PBEsol on HSE06 geometries run on baddeleyite (zirconia), Rh incorporated on the Zr sublattice, charge 0, spin 1/2, about C1 symmetry, nucleus: Zr with 7 O at 2.07 to 2.27 Å, 3.61 Å from the atom with the most spin (remark: not checked against measurements) finished: quadrupole interaction constant eQV_zz/h for zirconium-91 = -20.5 MHz